ThIrIn (space group P-62m) was studied in GGA-PBEsol, where its lowest zone-center optical phonon frequency (negative if imaginary) equals 74.00 cm-1.
Within DFT-LDA, AlGaNP (space group Cm) (remark: doubtful: it includes the strain energy of another functional's geometry) is found to have a formation energy per atom of -0.67 eV/atom.
Within r²SCAN, KCs (space group Pm$\bar{3}$m) (-1% (001) biaxial strain) is found to have a crystal density of 1.453 g/cc, a mean nearest-neighbour distance of 5.037 angstrom, a min. Cs–1NN distance of 5.037 angstrom, a maximum first-shell Cs–neighbour separation r$_{max}$ of 5.037 angstrom and a perpendicular strain ε$_⊥$ along the (001) normal of 2.115 %.
TaZr2W4Al (space group P4/mmm) was studied in r²SCAN, where its V/N equals 17.4 Å³ per atom.
MnCaLi$_3$N$_3$ (space group R$\bar{3}$) was studied in GGA-PBEsol (remark: doubtful: it includes the strain energy of another functional's geometry), where its formation energy per atom equals -0.71 eV/atom.
Within GGA-PBEsol, TaNb$_3$As$_2$Bi$_2$ (space group Cm) (-3% (010) biaxial strain) is found to have an a of 12.03 angstrom, a lattice parameter b of 3.709 angstrom, a c lattice constant of 7.148 angstrom, a crystal density of 11.15 g/cc, a mean nearest-neighbour distance of 2.638 angstrom and a min. Ta–1NN distance of 2.546 angstrom.
Within rigid-ion Morse (force field), TiZrO$_4$ (space group Cmmm) (+1% (001) biaxial strain) is found to have a strain energy of 3.289 meV/atom and a mean biaxial stress (tension positive) of 4.481 GPa.
VTiO$_4$ (space group Cmmm) was studied in GGA-PBE, where its V/N equals 10.4 Å³ per atom.
Within EAM (force field), Al$_2$CuAg (space group P$\bar{6}$m2) (remark: doubtful: it relaxed to a cell whose proportions differ from the given one's by over 8%; without LO-TO splitting) is found to have a highest optical phonon frequency at Γ of 275 cm-1.
HfGe$_3$O$_8$ (space group C2/m) was studied in GGA-PBEsol, where its m$_e$* equals 0.29 m_e.
Within DFT-LDA, fcc Rh is found to have a density of states within about 0.2 eV of the Fermi energy of 1.217 states/eV per atom, an average Fermi velocity of 6.430 10⁵ m/s, a Hill-averaged shear modulus G$_H$ of 184.0 GPa, a Young's modulus E in the Hill approximation of 462.8 GPa, a C$_{11}$ of 502.1 GPa and a C$_{12}$ of 226.3 GPa. Experiment gives it a shear modulus of 147 GPa (fcc), a Young's modulus of 379 GPa (fcc, 293 K), a C11 of 413 GPa (fcc, 300 K) and a C12 of 194 GPa (single crystal).
Within revPBE, TaTi$_2$LaO$_8$ (space group I$\bar{4}$m2) is found to have a V/N of 13.6 Å³ per atom.
Bi$_2$Zn$_3$ (space group Pn$\bar{3}$m) (at 1.5 GPa) was studied in PW91 (remark: doubtful), where its density of states within about 0.2 eV of the Fermi energy equals 0.294 states/eV per atom.
Within r²SCAN, Pt$_3$Co$_3$Mn$_2$ (space group Pmm2) (remark: doubtful: it relaxed to a cell whose proportions differ from the given one's by over 8%) is found to have a magnetic moment of 1.78 Bohr magnetons per atom.
AlCuNb$_2$ (space group Pmmm) was studied in WC, where its V/N equals 15.5 Å³ per atom.
Within TPSS, VHfSiGe (space group Cm) (remark: doubtful) is found to have a density of states within about 0.4 eV of the Fermi energy of 0.707 states/eV per atom.
PtTe (space group R$\bar{3}$m) (+1.5% (0001) biaxial strain) was studied in rev-vdW-DF2, where its density of states within about 0.2 eV of the Fermi energy equals 0.497 states/eV per atom, its average Fermi velocity equals 7.622 10⁵ m/s, its strain energy equals 4.811 meV/atom and its mean biaxial stress (tension positive) equals 2.208 GPa.
ZrO2 (space group Pnma) was studied in DFT-LDA (remark: doubtful: it includes the strain energy of another functional's geometry), where its ΔE relative to C2/m equals 156.4 meV/atom.
Al$_2$RhIr (space group P4/mmm) was studied in r²SCAN, where its V/N equals 13.3 Å³ per atom.
SnInAg$_7$Au (space group Pm) (uniaxial strain ∥ [001]: +0.8%) was studied in r²SCAN, where its V/N equals 18.9 Å³ per atom.
Within HSE, delafossite AlCuO$_2$ (space group R$\bar{3}$m) is found to have a theoretical smallest valence-to-conduction band gap at the same k-point of 3.974 eV.
Ni$_2$SrGe$_2$ (space group I4/mmm) was studied in GGA-PBEsol, where its formation energy per atom equals -0.55 eV/atom.
Mn$_2$Zn$_2$SeTe$_3$ (space group P3m1) was studied in GGA-PBE, where its crystal density equals 6.297 g/cc, its mean nearest-neighbour distance equals 2.819 angstrom, its a equals 4.039 angstrom, its c lattice constant equals 13.11 angstrom and its mean first-shell distance at the Zn site equals 2.901 angstrom.
In3GaAs4 (space group R3m) (on the lattice of In3GaP4) was studied in PET-OMat-S (machine-learned potential), where its lowest zone-center optical phonon frequency (negative if imaginary) equals 20.38 cm-1.
Within DFT-LDA, Cd$_3$STe$_2$ (space group I$\bar{4}$m2) is found to have a theoretical smallest valence-to-conduction band gap at the same k-point of 0.238 eV.
Sn$_2$GeSi (space group P$\bar{4}$m2) (uniaxial strain ∥ [110]: -0.5%) was studied in LAK, where its V/N equals 29.4 Å³ per atom.
Pb2SeTe (space group R-3m) was studied in PET-MAD-S 1.6 (machine-learned potential) (remark: without LO-TO splitting), where its highest optical phonon frequency at Γ equals 120 cm-1.
Pb$_2$Cs$_2$Cl$_3$Br$_3$ (space group Cm) (-1.6% (100) biaxial strain) was studied in GGA-PBEsol, where its hole effective mass (harmonic mean over directions) equals 0.159 m_e.
pyrite-type SiO2 (space group Pa-3) (at 8 GPa) was studied in optB88-vdW, where its m$_e$* equals 0.41 m_e. Experimentally, SiO2 (amorphous) has an electron mass of 0.5 m_e (film, tunnelling effective mass, thermally grown thin oxide, Fowler-Nordheim tunnelling).
ZnSiN$_2$ (space group P3m1) was studied in GW (G0W0 from PBE), where its theoretical bandgap energy equals 1.80 eV.
MnO$_2$ (space group I4$_1$/amd) was studied in PBE+D3(BJ) (remark: not the ground state), where its magnetic moment equals 1.00 Bohr magnetons per atom.
Within GGA-PBEsol, In$_3$LaSi$_2$ (space group P6/mmm) is found to have a formation energy per atom of -0.01 eV/atom.